Calculated properties

## Ti3Pd5/GaP(110) interface
r2SCAN with HSE06 band edges results
remark: this method failed its lab check
electron barrier: 1.20 eV
hole barrier: 1.03 eV

## CsCl-type PrMg(100)/tetragonal Cu2ZnGeSe4(001)
r2SCAN+rVV10 with HSE06 band edges results
remark: this method failed a lab check: a barrier's change between two metals on one substrate; 4f levels left out
electron barrier: 0.44 eV
hole barrier: 0.35 eV

## Ni5Ga3 on Ge(001)
r2SCAN with HSE06 band edges results
remark: this method failed its lab check
electron barrier: 0.55 eV
hole barrier: 0.10 eV

## amorphous Ti0.6Ca0.4O1.16N0.29 on GaN
r2SCAN with hybrid band edges results
remark: a learned potential made the glass; this method failed a lab check: barrier for electrons
electron barrier: 1.071 eV

## LaRu2/O-terminated diamond(001) interface
r2SCAN with HSE06 band edges results
remark: this method failed its lab check
electron barrier: 4.32 eV
hole barrier: 0.98 eV

## Mo/Cd2SeTe(110) interface
r2SCAN with HSE06 band edges results
remark: this method failed a lab check: a barrier's change between two contacts on one III–V crystal; this method failed a lab check: a barrier's change between two nitrides or other such compounds on Si or Ge
electron barrier: -0.40 eV
hole barrier: 1.50 eV

## body-centered cubic Ra(110)/orthorhombic Sr2SnS4(100)
r2SCAN+rVV10 with HSE06 band edges results
remark: this method failed a lab check: a barrier's change between two metals on one substrate
electron barrier: 0.81 eV
hole barrier: 2.77 eV

## Pd(100)–single-layer GaSe interface
r2SCAN+rVV10 with HSE06 band edges results
remark: this method failed a lab check: a barrier's change between two contacts, against spectra
electron barrier: 1.199 eV
hole barrier: 1.789 eV